Calculated properties

Q: What does r²SCAN+rVV10 give for orthorhombic gallium dibromide (Pnna, No. 52)?
A: The C44 is 4.6 GPa, the C55 is 5.6 GPa and the C66 is 8.6 GPa.

Task: estimate the r²SCAN+U result for monoclinic LiVO2 (C2/m, No. 12).
Answer: bandgap pressure coefficient α_P -8.5 meV/GPa, calculated band-gap deformation potential dE_g/d ln V 1.08 eV, calculated volume deformation potential of the minimum direct band gap 1.05 eV, d ln μ/d ln V of the magnetic moment μ 0.28 and bulk modulus under hydrostatic loading 127 GPa

Q: What does DFT-r2SCAN give for Ca3Mg4 (I4/mmm)?
A: The absorptive part of the interband relative permittivity at 3 eV is 2.7 and the absorptive part of the interband relative permittivity at 5 eV is 2.1.

Q: What does r²SCAN+rVV10 give for KNpCl5 (C2/c)?
A: The minimum Np–Cl interatomic distance is 2.54 Å and the minimum K–Cl interatomic distance is 3.11 Å.

Q: What does DFT-r2SCAN give for monoclinic NiRhZn4 (C2/m, No. 12)?
A: The cell volume per atom is 12.9 Å³ per atom.

Task: estimate the DFT-HSE06 result for monoclinic Na3Np2PuSe6 (C2/m, No. 12).
Answer: calculated energy band gap 1.50 eV

Q: What does r²SCAN+rVV10 give for Ac3SiSe2 (Immm)?
A: The wavelength of the dip in reflectivity is 580 nm and the reflectivity at the dip wavelength is 23 %.

Task: estimate the r²SCAN+U shifted to the HSE06 gap result for BiMn2O6 (P-31m).
Answer: RI at 589 nm (polarization ⊥ c) 2.96 and index of refraction along c at a wavelength of 589 nm 3.06